| formula | space group | system | theory | remark | result |
|---|---|---|---|---|---|
| TaCoTe5 | Cmcm | - | r2SCAN+rVV10 | - | density of states within about 0.4 eV of the Fermi level 0.479 states/eV per atom |
| Rh4Pt6NiRu | P-1 | - | HSE12s | - | density of states within about 0.4 eV of the Fermi level 0.508 states/eV per atom; spin polarisation near the Fermi level -39.37 %; largest spin moment on one atom 2.446 μB |
| NpNi2Si2 | I4/mmm | +2.25% (110) biaxial strain | WC | doubtful: the average over energy may be far from the value at the Fermi level itself, and can even change the other way | density of states within about 0.4 eV of the Fermi level 1.603 states/eV per atom |
| NiPtCu12 | P-1 | - | r2SCAN | - | density of states within about 0.4 eV of the Fermi level 0.402 states/eV per atom |
| Ta2Nb2SiC2 | R3m | ordered R3m structure with 43% unlike-atom pairs | mTASK | - | density of states within about 0.4 eV of the Fermi level 0.533 states/eV per atom |
| Ir2HgGa | P42/mmc | - | PBEsol | - | density of states within about 0.4 eV of the Fermi level 0.479 states/eV per atom |
| Pb3Zn3S2Te4 | P4mm | - | r2SCAN | - | density of states within about 0.4 eV of the Fermi level 0.269 states/eV per atom |
| HfMn2Ga5 | I4/mmm | ferromagnetically ordered | BEEF-vdW | - | density of states within about 0.4 eV of the Fermi level 0.431 states/eV per atom; spin polarisation near the Fermi level -8.96 %; largest spin moment on one atom 2.669 μB |
| Nb3W4Mo | I4/mmm | ordered I4/mmm structure with 42% unlike-atom pairs | r2SCAN | - | density of states within about 0.4 eV of the Fermi level 0.511 states/eV per atom; energy relative to the P4/mmm order -1.254 meV/atom |
| Ga4SnSe8 | R3m | - | PBEsol | - | density of states within about 0.4 eV of the Fermi level 0.293 states/eV per atom |
| Ru4CoIr7 | C2 | - | HSEsol | doubtful: a missing or small moment may come from starting with too little spin, or none | density of states within about 0.4 eV of the Fermi level 0.702 states/eV per atom |
| Hf6Co4Cu5Au | Amm2 | under an applied pressure of 16 GPa | HSE06 | - | density of states within about 0.4 eV of the Fermi level 0.398 states/eV per atom |
| Hf3Co6B3Si2Ge | Fmm2 | -2.25% (001) biaxial strain | MVS | - | density of states within about 0.4 eV of the Fermi level 0.520 states/eV per atom |
| AcMnTeO6 | P-31c | - | BEEF-vdW | doubtful: the average over energy may be far from the value at the Fermi level itself, and can even change the other way | density of states within about 0.4 eV of the Fermi level 0.283 states/eV per atom |
| TaIr3O8 | R-3 | - | r2SCAN | - | density of states within about 0.4 eV of the Fermi level 0.398 states/eV per atom; shear modulus (Hill average) 136.0 GPa; Young's modulus (Hill average) 356.7 GPa; elastic constant C11 510.8 GPa; elastic constant C12 189.8 GPa; elastic constant C13 254.5 GPa |
| Ti9O17 | P-1 | +2% biaxial strain in (010), no Poisson relaxation | HSE06 | - | density of states within about 0.4 eV of the Fermi level 0.268 states/eV per atom; energy relative to the unstrained cell 12.27 meV/atom; mean in-plane stress, positive in tension 8.704 GPa |
| Sr7In3O2 | Cmmm | - | r2SCAN | - | density of states within about 0.4 eV of the Fermi level 0.406 states/eV per atom |
| Tc3Si2Te6 | P-31c | - | PBEsol | doubtful: a missing or small moment may come from starting with too little spin, or none | density of states within about 0.4 eV of the Fermi level 0.690 states/eV per atom |
| ScZr3Cu4 | P4/mmm | - | PBEsol | - | density of states within about 0.4 eV of the Fermi level 1.069 states/eV per atom |
| Mn3AuN | P-4m2 | -3% (110) biaxial strain | PBEsol | - | density of states within about 0.4 eV of the Fermi level 0.838 states/eV per atom; largest spin moment on one atom 2.822 μB; energy relative to the unstrained cell 19.14 meV/atom; mean in-plane stress, positive in tension -9.300 GPa |
| Ni3PdPt4Pb4 | I4mm | +3% biaxial strain in the (100) plane | BLYP | - | density of states within about 0.4 eV of the Fermi level 0.813 states/eV per atom |
| LiZrNiIn | P-43m | - | r2SCAN | - | density of states within about 0.4 eV of the Fermi level 0.396 states/eV per atom; energy relative to the F-43m order 188.9 meV/atom |
| Ta2Nb4As3N3 | Cm | - | r2SCAN | - | density of states within about 0.4 eV of the Fermi level 0.224 states/eV per atom |
| U2Fe3Si | P63/mmc | - | PBEsol | - | density of states within about 0.4 eV of the Fermi level 1.548 states/eV per atom |
| MnRu2Ga | R-3m | +0.75% (10-10) biaxial strain | PBEsol | - | density of states within about 0.4 eV of the Fermi level 0.478 states/eV per atom; largest spin moment on one atom 2.548 μB; energy relative to the unstrained cell 2.193 meV/atom; mean in-plane stress, positive in tension 3.547 GPa |
| Al2B5N4P3 | R3m | with the lattice vectors of Al2B5N4As3 | rev-vdW-DF2 | - | density of states within about 0.4 eV of the Fermi level 0.124 states/eV per atom |
| ZrCr6Ge6 | P6/mmm | - | vdW-DF-cx | - | density of states within about 0.4 eV of the Fermi level 0.853 states/eV per atom |
| CoB2O4 | C2/c | spins up-down-up-down | PBEsol | - | density of states within about 0.4 eV of the Fermi level 0.530 states/eV per atom; largest spin moment on one atom 2.423 μB; energy relative to the parallel start 399.7 meV per Co atom |
| Ti3TaMn4 | C2/m | - | AM05 | - | density of states within about 0.4 eV of the Fermi level 1.097 states/eV per atom |
| Pd12AuGe3 | P4/mmm | - | PBEsol | - | density of states within about 0.4 eV of the Fermi level 0.790 states/eV per atom |
| PuIn3 | Pm-3m | - | HSEsol | - | density of states within about 0.4 eV of the Fermi level 0.867 states/eV per atom; spin polarisation near the Fermi level -3.87 %; largest spin moment on one atom 5.293 μB |
| Mo3VS8 | P-6m2 | under an applied pressure of 4.5 GPa | SOGGA11 | doubtful: the run may have ended in a false, metastable or unconverged electronic or spin state | density of states within about 0.4 eV of the Fermi level 0.222 states/eV per atom; largest spin moment on one atom 0.000 μB |